DFT results

r²SCAN gives Na2CdPd2O6 in C2/m a calculated energy gap of 1.44 eV.

HSE predicts that PaMgLiS4 in Imma has a calculated energy gap of 2.93 eV.

r²SCAN gives Rh4Ba3Si16 in I4/mmm a calculated energy gap of 0.00 eV.

HSE gives ZrBaAs2 in R3m a calculated energy gap of 0.00 eV.